Na5IO4Cl2 in Amm2 by r2SCAN shifted to the HSE06 gap -> direct absorption onset at α = 1 μm⁻¹ 4.67 eV, calculated absorption threshold measured from the band-gap energy 0.01 eV, direct absorption onset at α = 10 μm⁻¹ 5.05 eV, optical absorption coefficient for vertical transitions at a wavelength of 589 nm 0.00 per μm, ideal solar conversion efficiency of a 0.5 micron thick PV cell without phonon-assisted absorption 0.0 %
Na4PbSi2S6 in C2, #5 by r2SCAN shifted to the HSE06 gap -> direct absorption onset at α = 1 μm⁻¹ 3.57 eV, calculated absorption threshold measured from the band-gap energy 0.49 eV, direct absorption onset at α = 10 μm⁻¹ 3.77 eV, optical absorption coefficient for vertical transitions at a wavelength of 589 nm 0.00 per μm, ideal solar conversion efficiency of a 0.5 micron thick PV cell without phonon-assisted absorption 1.0 %